Computed values

According to rev-vdW-DF2, RuCl4 adsorbed on Ru(0001) precovered with 7.9 CO per nm² (1.02 nm² cell) has a q_Bader(ads) of -0.82 e, a work function change upon adsorption, ΔΦ of -0.10 eV and a wavenumber of the stiffest harmonic adsorbate mode of 398 cm-1.

At the rev-vdW-DF2 level, IrF6 on NH-precovered Ir(211) (7.3 NH/nm²) (lateral cell area: 1.09 nm²) (remark: includes a transfer of charge that depends on the cell, and is probably overstated) shows a q_Bader(ads) of -1.33 e, a work function change upon adsorption, ΔΦ of 2.64 eV and a wavenumber of the stiffest harmonic adsorbate mode of 634 cm-1.

At the rev-vdW-DF2 level, Ru(C6H6) adsorbed on Ru/Si-terminated CsCl-type RuSi(110) precovered with 14.4 Si per nm² (lateral cell area: 0.97 nm²) (remark: the surface itself rearranges) shows a q_Bader(ads) of -0.41 e, a work function change upon adsorption, ΔΦ of -0.75 eV and a wavenumber of the stiffest harmonic adsorbate mode of 3108 cm-1.

At the rev-vdW-DF2 level, Al(N(CH3)2)(acac) adsorbed on Al/Ru-terminated RuAl(110) (acac: acetylacetonate) shows a q_Bader(ads) of 0.63 e, a work-function difference between the surface with and without the adsorbate, one adsorbate per 1.77 nm² of -0.83 eV and a wavenumber of the stiffest harmonic adsorbate mode of 3117 cm-1.

At the r2SCAN+rVV10 level, CH4 on OCH3-functionalized α-cristobalite SiO2(101) (4.9 OCH3 per nm²) (undissociated, 0.61 molecules/nm²) shows a total Bader charge summed over the adsorbate atoms, net of nuclear charge of 0.00 e and an adsorption-induced vacuum level shift of 0.03 eV.

According to rev-vdW-DF2, adsorbed CH2OH on the silicon-terminated (210) surface of HfSi (indexed with b < c < a) has a q_Bader(ads) of -0.66 e, a work-function difference between the surface with and without the adsorbate, one adsorbate per 1.07 nm² of -0.68 eV and a wavenumber of the stiffest harmonic adsorbate mode of 3629 cm-1.

According to rev-vdW-DF2, Ta(cyclo[CCHCHCHCH])(CO)4 adsorbed on N-terminated ε-TaN(10-11) (remark: an adsorbate's ring lies on the surface, and has nearly left its metal; some starts fell apart, so it may be short-lived) has a q_Bader(ads) of -2.08 e, a work-function difference between the surface with and without the adsorbate, one adsorbate per 1.96 nm² of 0.21 eV and a wavenumber of the stiffest harmonic adsorbate mode of 3145 cm-1.

At the rev-vdW-DF2 level, CH3CH(CH2)N on Co/Si-terminated CoSi2(110) shows a q_Bader(ads) of -2.00 e, a work-function difference between the surface with and without the adsorbate, one adsorbate per 1.21 nm² of -0.50 eV and a wavenumber of the stiffest harmonic adsorbate mode of 3021 cm-1.

According to rev-vdW-DF2, the ScCl3 adsorbate on the Al3Sc(111) slab with mixed Al–Sc termination and a pre-existing adlayer of 3.4 CH3CH(CH2)CH3 units per nm² (lateral cell area: 1.16 nm²) (remark: the layer rearranges into a higher form than its reference, and a lower one may exist) has a q_Bader(ads) of -0.52 e, a work function change upon adsorption, ΔΦ of 0.64 eV and a wavenumber of the stiffest harmonic adsorbate mode of 383 cm-1.

At the r2SCAN+rVV10 level, Ta(NtBu)(NEt2)3 adsorbed on bare GaAs(110) (undissociated, 0.55 molecules/nm²) shows a total Bader charge summed over the adsorbate atoms, net of nuclear charge of 0.06 e and an adsorption-induced vacuum level shift of -1.18 eV.

At the rev-vdW-DF2 level, Rh(100) with adsorbed CCO shows a q_Bader(ads) of -0.40 e, a work-function difference between the surface with and without the adsorbate, one adsorbate per 1.16 nm² of 0.05 eV and a wavenumber of the stiffest harmonic adsorbate mode of 2059 cm-1.

At the rev-vdW-DF2 level, Al(CH3) adsorbed on Al/Rh-terminated RhAl(110) precovered with 5.9 Al(CH3) per nm² (lateral cell area: 1.01 nm²) shows a q_Bader(ads) of 1.07 e, a work function change upon adsorption, ΔΦ of -0.09 eV and a wavenumber of the stiffest harmonic adsorbate mode of 3006 cm-1.